DFT results

Crystal; Symmetry; Case; Theory; Remark; Result
cubic iridium; Fm-3m; free-standing (111) nanofilm (thickness 1.78 nm), 8 atomic layers thick, top surface covered by an ordered nitrogen overlayer at 7.8 atoms nm⁻², T = 300 K, current ∥ [1-21]; PBEsol + non-self-consistent spin-orbit coupling on rescaled r²SCAN geometries; not checked against measurements; "ballistic-limit G/W (chemical potential shift Δμ = -0.2 eV) 31.8 G₀/nm; ballistic-limit G/W (chemical potential shift Δμ = -0.1 eV) 32.2 G₀/nm; ballistic-limit G/W (chemical potential shift Δμ = +0.1 eV) 31.6 G₀/nm; ballistic-limit G/W (chemical potential shift Δμ = +0.2 eV) 31.6 G₀/nm"
wurtzite GaN with Ca on 6.25% of the cation sites and compensating vacancies on 2.08% of the N sites; -; stress-free, one quasi-random Ga45Ca3N47 cell, single domain; DFT (PBEsol); not checked against measurements; "e33 piezoelectric coefficient 1.03 C/m2; e31 piezoelectric coefficient -0.40 C/m2; e15 piezoelectric coefficient -0.30 C/m2; effective thin-film piezoelectric coefficient e31,f -0.69 C/m2"
wurtzite-structure GaN containing 4.17 at.% calcium and 4.17 at.% zirconium relative to total cations; -; 0 GPa, one Ga44Ca2Zr2N48 quasirandom supercell, lowest of the unconstrained ferroelectric switching paths found, 48 formula units; HSE06 on r²SCAN+rVV10 geometries; -; calculated Eg (at the transition state) 2.89 eV
amorphous Al2O3 surface with an OH density of 7.2 nm⁻²; -; reaction O-H* + SiMe(NMe2)3 → O-SiMe(NMe2)2* + HNMe2 (SiMe(NMe2)3 = tris(dimethylamino)(methyl)silane), simulation cell cross-section 1.11 nm²; r²SCAN+rVV10; "not checked against measurements; one patch of a glass that a learned potential made; the slab has a lower form"; overall reaction energy, separated reactants to separated products -1.19 eV
defective WZ Al0.83Sc0.17N ([V_cation] = 4.17% of cation sites, [V_N] = 4.17% of N sites, mutually compensating); -; fully relaxed Al38Sc8N46 supercell, one special quasi-random structure; r²SCAN+rVV10; -; "static dielectric tensor component ε11 = ε22 at constant strain (3 ∥ c) 8.81; clamped static relative permittivity along the c axis 12.79"
V_O with added N near the a-HfO2/a-In2O3 interface; -; 5.4 angstroms inside the HfO2 (amorphous) from interface 1; HSE06 hybrid DFT; "one site in one model; a metastable level; includes a wider rearrangement of the stack; this method missed its lab check"; "+3/+2 trap level above the valence band edge of amorphous In2O3 1.53 eV; +2/+1 trap level above the valence band edge of amorphous In2O3 1.55 eV"
pristine monoclinic HfO2(-111); -; "surface O atom (bonded to 2 Hf, and to Cl of the adsorbate; 0.1 Å above the adsorbate-free surface's top heavy atom) beside reacted Cl2 (split into Cl (on O) and Cl (on Hf)), 0.76 nm⁻² coverage"; r²SCAN on r²SCAN+rVV10 geometries; "other products may be lower; less sure, as electrons probably drifted into a level that the hole pulls down"; QTAIM charge of O in the presence of the core hole, including the hole's charge -0.57 e
CH3CH2OH on Rh(111) with 6.0 preadsorbed Cl atoms per nm²; -; cell cross-section 1.01 nm^2; rev-vdW-DF2; this method missed its lab check on clean surfaces; "adsorption energy, with more negative values meaning stronger binding -0.84 eV; adsorption energy difference from the bare surface (positive if weaker) -0.09 eV"
fcc Cu asymmetric 52.2° Σ75 GB (3 -4 0)/(2 -11 10) with F segregation; -; lowest configuration found in the search, areal density 8.34 solute atoms/nm²; DFT (PBEsol); "not checked against measurements; the solute changed the boundary's structure"; mean solute segregation energy relative to the most stable bulk Cu site (negative for binding) -1.55 eV
gas-phase abstraction Ru(cymene)(tmm) + OH → Ru(cyclo[C(C(CH3)2)CHCHC(CH3)CHCH])(tmm) + H2O; -; cymene: p-cymene, tmm: trimethylenemethane; transition-state theory with Eckart tunneling on PBE0-D3(BJ)//ωB97X-D3(BJ); "not checked against measurements; overstated, as the saddle lies below the reactants"; "log₁₀ of the rate coefficient in cm³ molecule⁻¹ s⁻¹ at 100 °C in the high-pressure limit -9.3; log₁₀ of the rate coefficient in cm³ molecule⁻¹ s⁻¹ at 200 °C in the high-pressure limit -9.5; log₁₀ of the rate coefficient in cm³ molecule⁻¹ s⁻¹ at 300 °C in the high-pressure limit -10.0; log₁₀ of the rate coefficient in cm³ molecule⁻¹ s⁻¹ at 400 °C in the high-pressure limit -10.3"
bare (0001) face of ruthenium; -; "reaction Hf(NMe2)4 → Hf(NMe2)3* + NMe2* (Hf(NMe2)4 = tetrakis(dimethylamido)hafnium) at a full inhibitor layer of acetylacetone (enol) (bound by Hacac → C5H7O2* + ½ H2; 2.5 per nm²), less one molecule per cell,, simulation cell cross-section 1.57 nm²"; optB88-vdW//r²SCAN+rVV10; "not checked against measurements; from a constrained structure, not a true saddle; the inhibitors move aside, over an unknown barrier"; "transition-state level, with the zero of energy at the separated reactants 0.69 eV; barrier height measured from the adsorbed state 1.79 eV; ETS(inhibited) − ETS(uninhibited), each at its best site 3.25 eV"
the reaction Al(CH3)2BrCl* → Al(CH3)2Br* + Cl* on Al-terminated Al3Ta(110); -; -; rev-vdW-DF2; an earlier saddle may be higher; "Al-Cl separation at the saddle point for the dissociating bond 3.96 angstrom; ν‡ (magnitude of the imaginary frequency, fixed slab) 22 cm⁻¹; net Bader charge of the adsorbate at the transition state -1.06 e; zero-point energy correction to the forward activation energy -0.02 eV"
the gas-phase reaction RuCpEt(CO)2 + H2O → RuEt(OH)(CO)2 + CpH; -; -; PBE0-D3(BJ); "not checked against measurements; the saddle lies below the separated products; the barrier from the reactants' complex may be much higher"; "apparent enthalpy barrier of the single step at 298 K, relative to infinitely separated reactants 126.8 kJ mol⁻¹; activation entropy at 298 K and 1 bar for a single step, relative to separated reactants -147 J/(mol K)"
amorphous InGaZnO_x (In/Ga/Zn molar ratio 1/1/2); -; "Zn atom (bonded to 4 O; 3.71 Å from the defect) at interstitial H (charge +1; as a hydroxyl; nearest metals Zn at 2.4 Å, Zn at 2.6 Å, Zn at 2.9 Å, In at 2.9 Å and In at 3.4 Å)"; LAK on r²SCAN geometries; "such values missed their lab check; a learned potential made the glass"; C_Q (e²qQ/h) of ⁶⁷Zn 27.0 MHz
a free-standing (001) film of 6 cation layers cut from polar orthorhombic (Pca21) ZrO2; -; polar axis c, with 1 × (Cl⁻ added on the positive face and H⁺ added on the negative face) per 27 Å² cell; r²SCAN+rVV10; not checked against measurements; "d_1,2 (cation layers numbered from the P+ surface) 2.375 angstrom; d_2,3 (cation layers numbered from the P+ surface) 2.510 angstrom; d_3,4 (cation layers numbered from the P+ surface) 2.521 angstrom; d_4,5 (cation layers numbered from the P+ surface) 2.551 angstrom; d_5,6 (cation layers numbered from the P+ surface) 2.508 angstrom"
Si0.5Ge0.5(100) passivated with OH on the Si end and H on the Ge end of every dimer, switching sides from one dimer to the next in the row; -; "O atom (in C2H4O2; bonded to C, and to Si of the surface) of reacted acetic acid (inserted into a surface Ge-Si bond), 0.82 nm⁻² coverage"; PBEsol ΔSCF on r²SCAN+rVV10 geometries; "not checked against measurements; one random arrangement of the alloy; other products may be lower"; O 1s binding energy shift relative to O bonded to C in gas-phase AcOH -1.93 eV
B-doped wurtzite Ga0.75Sc0.25N with B on 16.7% of cation sites; -; fully relaxed Ga28Sc12B8N48 supercell, one special quasi-random structure; r²SCAN+rVV10; the same calculation in HSE06 missed its lab check; calculated Eg (counting any defect levels) 2.57 eV
reaction As(O)H2(g) + e⁻ → AsH2⁺(g) + O(g) + 2e⁻; -; -; ωB97M-V//ωB97X-D3(BJ); not checked against measurements; thermochemical reaction threshold ΔE(0 K) 12.57 eV
reaction TiCl(OH)3(g) → TiCl(OH)2(g) + OH(g); -; -; CCSD(T)//ωB97X-D3(BJ); "not checked against measurements; some of this molecule's thresholds have a large triples correction"; bond strength (BDE, 0 K) 4.54 eV
clean anatase TiO2(101) with adsorbed MoOCl4; -; non-dissociative adsorption, θ = 0.86 nm⁻²; ωB97M-V//r²SCAN+rVV10; "not checked against measurements; partly dissociated, with a bond stretched by over 18%; at best metastable, as a reacted form is lower in r2SCAN+rVV10"; Ead (negative values indicate attraction to the surface) -1.68 eV
reaction Ni(CH3N(CH3)CH2CHN(CH3)CH3)* → Ni* + CH3N(CH3)CH2CHN(CH3)CH3* on Ni-terminated δ-Ni2Si(100) (axes b < a < c); -; -; harmonic transition-state theory on optB88-vdW//rev-vdW-DF2; the same calculation in rev-vdW-DF2 missed its lab check on barriers; "decadic logarithm of the forward rate coefficient in s⁻¹ at 200 °C 6.0; decadic logarithm of the forward rate coefficient in s⁻¹ at 300 °C 7.3; decadic logarithm of the forward rate coefficient in s⁻¹ at 400 °C 8.2; log₁₀(k_−1/s⁻¹), reverse step, per site with θ = 1 for each reacting adsorbate, T = 300 °C 8.3"
amorphous InGaZnO4 with a low mass density of 4.75 g cm⁻³; -; "O atom (bonded to 1 Ga and 2 Zn; 3.85 Å from the defect) at an O vacancy (charge +2; the missing O was bonded to 1 Ga and 2 Zn; nearest metals Ga at 2.5 Å, Zn at 2.8 Å, Zn at 2.9 Å, In at 3.0 Å and Ga at 3.7 Å)"; HSE06 on r²SCAN geometries; "such values missed their lab check; a learned potential made the glass"; ¹⁷O quadrupolar coupling constant C_Q 4.62 MHz
TiN(111)/orthorhombic Hf0.5Zr0.5O2/TiN(111) heterostructure with one O atom replaced by F; -; 6.3×10¹³ defects/cm² in orthorhombic Hf0.5Zr0.5O2, on sites bonded to 2 Hf and 1 Zr, 8.6 Å from the electrode's outermost atomic layer at interface 2; r2SCAN meta-GGA; "one site in one model; far spins add noise; not checked against measurements"; formation energy with the electron reservoir at the electrode Fermi level and F2 and O2 molecules as the atomic reservoirs 0.87 eV
monoclinic (P21/c) ZrO2 with S on 6.25% of the anion sites; -; relaxed lattice, Zr32O60S4 simulation cell; HSE06 hybrid DFT; -; "average low-frequency dielectric constant at constant strain 22.0; lowest eigenvalue of the clamped static dielectric tensor 18.6; median principal value of the static relative permittivity tensor, constant strain 22.7; highest principal component of the static clamped-strain permittivity 24.5"
gaseous C2F6⁻; -; doublet, much stretched, anion of: hexafluoroethane; ωB97X-D3(BJ); the ion is at best metastable; "ZPE correction 0.668 eV; lowest normal-mode frequency (harmonic) 46 cm⁻¹; highest ν_harm 1361 cm⁻¹"
solid Zn(Me)2; -; crystalline molecular solid, P21/c symmetry, primitive-cell Z = 4; rev-vdW-DF2; -; "density 1.746 g/cm³; lattice parameter along the unique axis 7.375 angstrom; lowest optical phonon frequency ω_opt(Γ) 27 cm⁻¹"
reaction RuI2(CO)(g) + e⁻ → RuI2⁻(g) + CO(g); -; -; ωB97M-V//ωB97X-D3(BJ); not checked against measurements; thermochemical reaction threshold ΔE(0 K) -1.76 eV
B at the coincidence interface of Ru(0001) with Ta-terminated WC-type TaN(0001); -; one solute atom per 1.01 nm², matched at 16:13 surface cells, rotated by 13.9°, TaN strained by 2.2% and 2.2%; DFT (PBEsol); "the same calculation in r2SCAN missed its lab check; an idealized interface, with no sites tried inside the TaN; the conductor would break within itself first"; solute-induced change in the work of separation per solute atom in the Rice-Wang model, solute on the TaN side after fracture (negative = embrittling) 0.68 eV
[Cu(C3H6NO2)(H2O)4]+ in water; -; "octahedral, doublet, ligand bound by 1 amine N and 1 carboxyl O; ligand, in any protonation state: β-alaninate"; B3LYP-D4/C-PCM with no outer waters; -; "d(O–H) of the most positively charged hydrogen 0.972 angstrom; zero-point vibrational energy (ZPVE) 513.1 kJ mol⁻¹; coordination number of copper 6"
B_Mo defect 2.4 Å beneath the Si-terminated hexagonal MoSi2(10-11) surface; -; B moves off-site on relaxation; rev-vdW-DF2; metastable, as the impurity lies lower away from the site; "B z-coordinate relative to the top atoms of the clean slab (positive towards vacuum) -2.64 angstrom; deviation of the boron atom from the regular lattice position 0.84 angstrom; shortest B–Si distance 2.08 angstrom; Bader effective charge of B -1.01 e; max. host atom displacement 1.11 angstrom"
gaseous GaBr; -; name: gallium monobromide; binary-encounter-Bethe (BEB) theory on Hartree-Fock orbitals with an ωB97M-V threshold; not checked against measurements; "maximum total electron-impact ionization cross section 7.54 Å²; incident electron energy at maximum ionization cross section 60 eV"
(10-15)[1-210] symmetric tilt grain boundary of hcp Re; -; -; PBEsol + SOC + Landauer transport; "the same calculation in r2SCAN missed its lab check; may depend on the cell's size"; "area-specific resistance 1.47 fΩ m²; ⟨R⟩, average electron reflection probability 60.3 %; Landauer–Büttiker conductance per unit area 0.4094 ×10¹⁵ S/m²"